First-principles data

Task: estimate the WC result for neutral O_i in AlCrLa3S7 (No. 173) (calculated in a cell of 24 atoms).
Answer: calculated gap between filled and empty levels 0.172 eV